Calculated properties

formula, space group, expt., functional, result
LaCr3As3, #11, -, r²SCAN+rVV10, formation energy -0.6 eV/atom
LaIrSi, P4/nmm, -, r²SCAN+rVV10, magnetic moment 0.0 μB/atom
FePd6Ag, #225, -, r²SCAN, volume 15 Å³/atom
HfTiSe3, #156, -, r²SCAN+rVV10, magnetic moment 0.0 μB/atom
Zn2PdIrS5, #6, -, r²SCAN+rVV10, density 5.94 g/cm³; energy above competing phases 87 meV/atom; cohesive energy 4.05 eV/atom; states at Fermi level 0.14 per eV per atom
NaAgXeO2, P-1, -, r²SCAN, magnetic moment 0.0 μB/atom
MgTe, #136, MgTe (phase not stated): band gap = 3.49 eV, an optimally tuned hybrid with spin-orbit coupling, calculated band gap 4.0 eV
NaMg5Ni2O8, #71, -, r²SCAN+U, bulk modulus 165 GPa
CoAl2Se4, #14, -, r²SCAN+rVV10, calculated least direct gap 1.41 eV
LaAg3Sb2, #129, -, r²SCAN+rVV10, volume 23 Å³/atom
Zn3MoO6, #193, -, r²SCAN, formation energy -1.5 eV/atom
Ba2IrHO3, #71, -, r²SCAN, magnetic moment 0.0 μB/atom
zb-BBi, -, -, r²SCAN+rVV10, density 8.92 g/cm³; energy above competing phases 754 meV/atom; cohesive energy 3.67 eV/atom
Al2Mo4O9, #12, -, r²SCAN+U, largest atomic moment 1.73 μB; magnetisation 0.00 T
perovskite MgNi3C, -, -, PBEsol, formation energy -0.2 eV/atom
ordered GeSe0.8S0.2, #63, -, r²SCAN+rVV10, density 4.57 g/cm³; energy above competing phases 31 meV/atom; cohesive energy 3.64 eV/atom; states at Fermi level 0.06 per eV per atom